Simulation summary

Compound & Space group & System & measured & Theory & Remark & Result \\
\hline
AlAs$_{6}$In$_{5}$ & P1 & Zn on the In site (ZnIn) (site 2 of 5), on 1 of 10 sublattice sites & - & DFT (r2SCAN) & - & substitutional energy 0.7 eV \\
rhombohedral GeTe(11$\bar{2}$0) surface & - & thickness t = 12.7 Å & GeTe (R3m): electron affinity 4.2 eV (2e+20 carriers per cm³, from Al-Al2O3-GeTe junction, tunnelling) & MS2 & - & EA 4.2 eV \\
Al$_{4}$MgO$_{8}$Zn & F$\bar{4}$3m & neutral O vacancy (VO) (next to 3 Al and 1 Mg), relative to the pure elements, supercell of 28 atoms & - & SevenNet-l3i5 (machine-learned potential) & - & formation energy E$_{f}$ 7.5 eV \\
Cd$_{6}$SeTe$_{5}$ & Cm & - & - & DFT-LDA & - & harmonic mean of the directional hole effective masses 0.136 mₑ \\
RhCu3 & Cmmm & - & - & PET-OMat-S (machine-learned potential) & - & formation energy per atom 0.0 eV atom⁻¹ \\
InGaAsP & Pmc21 & - & - & HSE06@PBE & - & computed minimum vertical band gap 0.995 eV \\
GaHf$_{2}$(101) surface & I4/mcm & thickness t = 8.3 Å & - & DFT (PBE) & - & vacuum work function 3.7 eV \\
BiSbSe$_{2}$Te & R3m & two-dimensional crystal, 2-layer stack & - & r2SCAN+D3(BJ) & - & average nearest-neighbour interatomic distance 2.898 Å; z$_{max}$ − z$_{min}$ of the atomic positions 17.11 Å; average interlayer spacing 9.918 Å \\
α-SnSe & Pnma & sheet, 1 layer & - & DFT-LDA & - & energy of cleavage 0.4 J/m2 \\
Al$_{2}$CaSi$_{2}$(11$\bar{2}$0) surface & P$\bar{3}$m1 & thickness t = 6.2 Å & - & DFT (PBEsol) & - & surface energy 1.1 J/m2 \\
rutile O$_{2}$V(001) surface & P4$_{2}$/mnm & thickness t = 7.1 Å & - & DFT (PBE) & - & total magnetic moment per atom 0.2 μB/atom \\
Si6Sn3GeC2 & P3 & neutral Si vacancy (site 2 of 2), 36-atom cell & - & DFT (PBE) & - & computed HOMO-LUMO gap 0.000 eV \\
Fe4Co & I4/mmm & - & - & DFT (PBEsol) & - & a 2.801 Å; c lattice constant 14.09 Å; crystallographic density D$_{x}$ 8.479 g cm⁻³; average nearest-neighbour interatomic distance 2.424 Å; shortest interatomic distance 2.423 Å \\
Ru2Rh & C2/m & (001) surface, 18.4 Å film & - & BLYP & - & vacuum work function 4.4 eV \\
β-N$_{4}$Si$_{3}$ & P6$_{3}$/m & - & N4Si3 (amorphous): band gap 5.0 eV (stoichiometric) & revTPSS & - & computed widest gap in the density of states around E$_{F}$ 4.406 eV; computed HOMO-LUMO gap 4.406 eV \\
S$_{4}$SnV & P2/m & Al on the Sn site (Al$_{\mathrm{Sn}}$), on 1 of 4 sublattice sites & - & DFT-LDA & not the ground state & density of electronic states g(E) within roughly 0.4 eV on either side of the Fermi level 0.500 states/eV per atom; net spin magnetization integrated over the cell 0.000 Bohr magnetons; largest atomic spin magnetic moment 0.631 Bohr magnetons \\